First-principles data

Formula & Space group & Case & Method & Remark & γ_surf [J/m2] \\
\hline
TaNi & P4/nmm, no. 129 & (001) face, 17.3 Å thick film & MACE-MPA-0 (machine-learned potential) & - & 2.61 \\
Au8Al & I4/mmm, no. 139 & (101) face, 3.6 Å thick film & EAM (force field) & - & 1.18 \\
Pt3Ag2 & R-3m & (10-11) surface, 9.6 Å film & TM & doubtful: it includes the strain energy of another functional's geometry & 2.05 \\
TiNb4 & C2/m & (100) surface, 13.4 Å film & HSE06 hybrid DFT & doubtful: it includes the strain energy of another functional's geometry & 2.55 \\
Nb5Mn & P4/mmm, no. 123 & (110) face, 9.0 Å thick film & r2SCAN meta-GGA & - & 2.32 \\
YGe & Pnma, no. 62 & (100) face, 7.9 Å thick film & r²SCAN+rVV10 & doubtful: it includes the strain energy of another functional's geometry & 1.79 \\
CdTe & Pbca & (010) surface, 9.2 Å film & r²SCAN+rVV10 & - & 0.26 \\
Ni4InSb & Cmcm, no. 63 & (010) face, 8.7 Å thick film & vdW-DF-C09 & doubtful: it includes the strain energy of another functional's geometry & 1.71 \\
PbCd2ZnSe4 & Cm, no. 8 & (010) face, 4.2 Å thick film & DFT-LDA & doubtful: it includes the strain energy of another functional's geometry & 0.27 \\
Ta3Nb2W5 & P2/m, no. 10 & (110) face, 9.5 Å thick film & r2SCAN meta-GGA & - & 3.35 \\
Sc2SbSe & Pnma, no. 62 & (001) face, 20.2 Å thick film & HSE06 hybrid DFT & doubtful: it includes the strain energy of another functional's geometry & 1.33 \\
Y2InN & Cmcm, no. 63 & (001) face, 9.6 Å thick film & DFT (PBEsol) & - & 1.04 \\
LaYPdCu & F-43m & (110) surface, 7.5 Å film & HSE06 hybrid DFT & doubtful: it includes the strain energy of another functional's geometry & 0.91 \\
LaYAl2 & P4/mmm, no. 123 & (110) face, 5.2 Å thick film & DFT-LDA & doubtful: it includes the strain energy of another functional's geometry & 1.17 \\
Hg3ZnS4 & Cm & (010) surface, 4.0 Å film & HSE06 hybrid DFT & - & 0.17 \\
Nb2CuSi2 & Immm, no. 71 & (100) face, 7.3 Å thick film & vdW-DF3-opt1 & doubtful: it includes the strain energy of another functional's geometry & 2.59 \\
Ti5Sb & Cmmm & (010) surface, 13.0 Å film & HSE06 hybrid DFT & doubtful: it includes the strain energy of another functional's geometry & 2.33 \\
Fe4Co & P-3m1, no. 164 & (10-10) face, 8.4 Å thick film & MEAM (force field) & - & 2.14 \\
SrCuBiSe3 & P21/m, no. 11 & (010) face, 4.1 Å thick film & PET-OMat-S+D3(BJ) (machine-learned potential) & - & 0.60 \\
SrPtSb & P-6m2, no. 187 & (11-20) face, 9.0 Å thick film & DFT (PBEsol) & - & 0.95 \\
Cd3Hg2S2Te3 & Cm & (010) surface, 4.4 Å film & MS1 & doubtful: it includes the strain energy of another functional's geometry & 0.14 \\
CrIrGa2 & Fm-3m, no. 225 & (110) face, 8.5 Å thick film & r2SCAN meta-GGA & doubtful: it includes the strain energy of another functional's geometry & 1.11 \\
AgIn2PSe2 & I-4m2, no. 119 & (100) face, 4.2 Å thick film & r2SCAN meta-GGA & - & 0.42 \\
La2ReO5 & I4/m, no. 87 & (100) face, 8.9 Å thick film & CHGNet 0.3.0 (machine-learned potential) & - & 0.72 \\
CuGaAl & P4/nmm, no. 129 & (100) face, 10.2 Å thick film & optB88-vdW & doubtful: it includes the strain energy of another functional's geometry & 1.09 \\
ScAlO3 & P21/m & (010) surface, 8.1 Å film & MACE-MPA-0 (machine-learned potential) & - & 1.48 \\
Cs3Te2Se2 & P-1, no. 2 & (110) face, 8.8 Å thick film & HSE06 hybrid DFT & doubtful: it includes the strain energy of another functional's geometry & 0.04 \\
IrIn3 & Cmcm, no. 63 & (010) face, 9.6 Å thick film & r²SCAN+D3(BJ)-ATM & - & 1.03 \\
CdZn3Se2Te2 & P3m1, no. 156 & (11-20) face, 6.3 Å thick film & DFT (PBEsol) & - & 0.25 \\
YScAs & P4/nmm, no. 129 & (100) face, 12.2 Å thick film & DFT (PBEsol) & - & 1.33 \\
Ca2Pd & P-62m & (10-10) surface, 13.6 Å film & DFT-LDA & doubtful: it includes the strain energy of another functional's geometry & 0.74 \\
Sc5GeSe5 & C2/m, no. 12 & (100) face, 11.4 Å thick film & HSE06 hybrid DFT & doubtful: it includes the strain energy of another functional's geometry & 1.29 \\